Calculated properties

When the complex formed by a Sc atom occupying a Hf lattice site and H in an interstitial position in HfZrO4 (hafnium zirconate) (space group Pc) (total spin moment of 1 μB in the -1 charge state and 0 μB in the -2 charge state) is calculated with DD-r2SCAN (remark: one charge is never the lowest (negative U); a lower electronic state was found; the host also self-traps holes; such values missed their lab check), the E_em^vert (h⁺ capture, initial q = -2) is 1.11 eV. We ran HISS on the complex formed by a Mg atom occupying a Hf lattice site and an O vacancy in monoclinic hafnium dioxide (O site with Hf coordination number 4 and average bond distance 2.20 Å, supercell moment 1 μB for charge -1, 0 μB for charge -2, metastable atomic arrangement for charge -1) (remark: such values missed their lab check) and found that its vertical emission energy for radiative electron capture at charge state -1 is 0.53 eV and its E_opt (vertical), electron photoionization to the conduction band from charge -2 is 2.66 eV.